Simulation summary

CoCp(CO)2 adsorbed on Co(0001) / RPBE//rev-vdW-DF2 (remark: the same calculation in rev-vdW-DF2 missed its lab check) / energy of adsorption (negative = exothermic): -0.46 eV / formation energy w.r.t. Co(s) + CH$_{4}$(g) + H$_{2}$O(g) + H$_{2}$(g): 9.99 eV